First-principles data

With r2SCAN + SOC, we obtain for holes in SrAl2O4 (Ama2) a highest power factor over relaxation time (300 K) of 15 ×10¹⁰ W/(m K² s), a highest power factor over relaxation time (600 K) of 22 ×10¹⁰ W/(m K² s) and a highest power factor over relaxation time (900 K) of 24 ×10¹⁰ W/(m K² s).
With HSE06 + SOC, we obtain for holes in rhombohedral ZrCaO3 (R3c, rhombohedral) a highest power factor over relaxation time (300 K) of 32 ×10¹⁰ W/(m K² s), a highest power factor over relaxation time (600 K) of 38 ×10¹⁰ W/(m K² s) and a highest power factor over relaxation time (900 K) of 39 ×10¹⁰ W/(m K² s).
With HSE06 + SOC, we obtain for holes in tetragonal CdCu2SiSe4 (I-42m, tetragonal) a highest power factor over relaxation time (with a coefficient of at least 100 microvolt per K, 300 K) of 10 ×10¹⁰ W/(m K² s).
Calculations on electrons in Ba6AsP3 (R3) with HSE06 + SOC yield a highest power factor over relaxation time (300 K) of 2.2 ×10¹⁰ W/(m K² s), a highest power factor over relaxation time (600 K) of 5.8 ×10¹⁰ W/(m K² s) and a highest power factor over relaxation time (900 K) of 10 ×10¹⁰ W/(m K² s).